DFT (r2SCAN) run on VZr/a-HfO2 interface (remark: a learned potential made the glass) finished: electrode work function (WF) after interface cleavage = 3.539 eV, work of separation W_sep without relaxation = 3.737 J/m2
DFT (r2SCAN) run on largely disordered PbZr on amorphous Al2O3 with 4.5 O/nm² between them (remark: a learned potential made the glass) finished: electrode work function (WF) after interface cleavage = 4.293 eV
DFT (r2SCAN) run on TcTi/a-Al2O3 interface (remark: a learned potential made the glass) finished: electrode work function (WF) after interface cleavage = 3.705 eV, work of separation W_sep without relaxation = 3.176 J/m2
DFT (r2SCAN) run on HfTi/a-HfSiO4 interface (remark: a learned potential made the glass) finished: electrode work function (WF) after interface cleavage = 3.451 eV, work of separation W_sep without relaxation = 3.358 J/m2
DFT (r2SCAN) run on crystalline HfMoN2/a-HfO2 interface, with 2 O/nm² at the interface (remark: a learned potential made the glass) finished: electrode work function (WF) after interface cleavage = 5.221 eV, work of separation W_sep without relaxation = 4.193 J/m2
DFT (r2SCAN) run on crystalline ZrC/a-HfO2 interface, with 7 O/nm² at the interface (remark: a learned potential made the glass) finished: electrode work function (WF) after interface cleavage = 4.930 eV
DFT (r2SCAN) run on crystalline TaN/a-HfO2 interface, with 2 O/nm² at the interface (remark: a learned potential made the glass) finished: electrode work function (WF) after interface cleavage = 5.780 eV, work of separation W_sep without relaxation = 2.310 J/m2
DFT (r2SCAN) run on Ti3W on amorphous HfO2 (remark: a learned potential made the glass) finished: electrode work function (WF) after interface cleavage = 3.607 eV, work of separation W_sep without relaxation = 3.875 J/m2
DFT (r2SCAN) run on crystalline HfZrN2/a-ZrO2 interface (remark: a learned potential made the glass) finished: electrode work function (WF) after interface cleavage = 2.466 eV, work of separation W_sep without relaxation = 2.785 J/m2
DFT (r2SCAN) run on crystalline PdV/a-Al2O3 interface, with 4.5 O/nm² at the interface (remark: a learned potential made the glass) finished: electrode work function (WF) after interface cleavage = 5.310 eV, work of separation W_sep without relaxation = 2.361 J/m2
DFT (r2SCAN) run on AlSn/a-Al2O3 interface (remark: a learned potential made the glass) finished: electrode work function (WF) after interface cleavage = 4.218 eV, work of separation W_sep without relaxation = 1.188 J/m2
DFT (r2SCAN) run on crystalline MoOs on amorphous Al2O3 with 2 O/nm² between them (remark: a learned potential made the glass) finished: electrode work function (WF) after interface cleavage = 4.829 eV, work of separation W_sep without relaxation = 2.098 J/m2